First-principles data

Crystal	Symmetry	System	Theory	Remark	Calculated energy gap [eV]	experiment
Fe5Pt4Ni	Pmmm	+2.4% biaxial strain in the (001) plane	HSE06	-	0.00	-
NiPt₂Mo₃Si₃	No. 156	-	HSE06	-	0.00	-
InGa3Al4N8	P3m1	+2.25% uniaxial strain along [0001]	PBEsol+D3(BJ)	-	1.19	-
AuRuTaMg	No. 216	at the lattice parameters of MgTaRuIr	HSE06	-	0.00	-
CaTeO₄	No. 88	-	PBEsol+D3(BJ)	-	2.06	-
Sb	No. 74	-	LDA	-	0.00	Sb (amorphous): band gap 0.1 eV
ordered Ag₂Sn₀.₅Si₀.₅S₃	No. 8	-	WC	-	0.00	-
Ag3Sn	P63/mmc	-	HSE12s	-	0.00	Ag3Sn (Pmmn): band gap 0 eV (a metal, no gap)
LaTeF	No. 129	at the lattice parameters of SmTeF	HSE06	-	0.68	-
ordered Mg₀.₃₇₅Hg₀.₆₂₅S	No. 160	at 1 GPa	PBEsol+D3(BJ)	-	0.50	-
Co2Pd2Ni3	Cm	+3% shear strain between [010] and [100]	HSE06	-	0.00	-
MoCrAs₂	No. 26	at 12 GPa	HSE12s	-	0.00	-
Cd3HgTe4	Fmm2	-	evGW0@r2SCAN	-	1.10	Cd0.75Hg0.25Te (alloy, F-43m): optical gap 1.03 eV (film, electrodeposited, annealed at 300 C, optical absorption)
V11Co	Immm	+1.2% uniaxial strain along [001]	PBEsol	-	0.00	-
ordered Ga₀.₄Al₀.₆As₀.₂Sb₀.₈	No. 8	-	HSE06	-	1.15	-
ordered Sc₂P₀.₅As₀.₅Bi	No. 74	46% unlike-species pairs, C2/m ordering	LDA	-	0.00	-
cubic perovskite NbBaO₃	-	at 6 GPa	PBEsol	-	0.00	-
C₁₀H₅Cl₂NO₂	No. 2	at 3 GPa	GW (G0W0@r2SCAN)	-	4.64	-
Zn₂BaRb₂S₄	No. 2	25% unlike-species pairs, P1̄ ordering	BLYP	-	2.02	-
Ag2HgSiSeTe3	Cm	-	AM05	doubtful: the gap is so narrow that the bands may be crossed or inverted	0.14	-
ordered RbInAs₀.₇₅P₀.₂₅	No. 1	at the lattice parameters of K₄In₄As₃P	RS-DDH	-	1.14	-
ordered Cd₀.₈Hg₀.₂Se₀.₄Te₀.₆	No. 160	-	r²SCAN	-	0.32	-
BiNa₂SbO₄	No. 5	-	HSE06	-	2.03	-
CoFeSi	No. 156	-	SOGGA11	-	0.00	-
ordered In₀.₈₇₅Ga₀.₁₂₅P₀.₂₅As₀.₇₅	No. 25	+2% (001) biaxial strain, out-of-plane dimension fixed	AM05	-	0.00	-
SnCsF₃	No. 161	-	LDA	-	3.56	-
Ca2Ag2ZrSe4S	Cm	-	evGW@r2SCAN	-	1.43	-
thiourea (CH4N2S) phase VI	Pnma	at 1 GPa	HSE06+D3	-	4.46	-
Fe4PdAl5	P4/mmm	-	r²SCAN	-	0.00	-
GaCuMg₆	No. 38	+2.25% shear deformation between [100] and [010]	LDA	-	0.00	-
ordered Mo₀.₇₅W₀.₂₅O₃	No. 8	-	rev-vdW-DF2	-	1.55	-
GaRh₅P	No. 123	-	PBEsol+DMFT	-	0.00	-